{"compound": "monoclinic HfO₂", "system": "complex of the H interstitial and an O self-interstitial, charge 0, spin 1/2, about C1 symmetry, nucleus: O with 1 O at 2.02 Å, 3 Hf at 2.18 to 2.19 Å and 1 H at 2.28 Å, with the most spin", "method": "r²SCAN on HSE06 geometries", "remark": "this charge is never the stable one; in a test radical the isotropic part was over 25% off the all-electron value", "isotropic part of the ¹⁷O hyperfine tensor [MHz]": -86.8, "electron–nuclear dipolar coupling constant T for ¹⁷O (A∥ = A_iso + 2T) [MHz]": -107}
{"compound": "alpha-quartz SiO2", "space_group": "P3221", "system": "Al on Si's site next to a vacancy of O, charge 0, spin 1/2, about C1 symmetry, nucleus: O with 2 Si at 1.61 to 1.63 Å, 1.61 Å from the atom with the most spin", "method": "HSE06", "remark": "this charge is never the stable one", "isotropic part of the ¹⁷O hyperfine tensor [MHz]": -65.5, "electron–nuclear dipolar coupling constant T for ¹⁷O (A∥ = A_iso + 2T) [MHz]": -5.96, "nuclear quadrupole coupling constant of ¹⁷O [MHz]": -5.74, "EFG asymmetry parameter η": 0.26, "site spin magnetisation (Voronoi-cell integration) [electrons]": 0.042, "PAW-sphere s spin population of the atom [electrons]": 0.007}
{"compound": "sapphire (Al₂O₃)", "system": "complex of a substitutional Mg impurity at the Al site and the H interstitial, charge +1, spin 1/2, about C1 symmetry, nucleus: O with 4 Al at 1.87 to 2.03 Å, 2.46 Å from the atom with the most spin", "method": "PBEsol on HSE06 geometries", "remark": "this charge is never the stable one", "isotropic part of the ¹⁷O hyperfine tensor [MHz]": -11.8, "electron–nuclear dipolar coupling constant T for ¹⁷O (A∥ = A_iso + 2T) [MHz]": -26.2, "nuclear quadrupole coupling constant of ¹⁷O [MHz]": -1.06, "site spin magnetisation (Voronoi-cell integration) [electrons]": 0.161}